First-principles data

Within HSEsol, Ge2SnS2Se [#8] is found to have a V/N of 22.1 Å3/atom.
Within PET-MAD-S 1.6 (machine-learned potential), CsScCdF6 [#149] is found to have a V/N of 20.3 Å3/atom.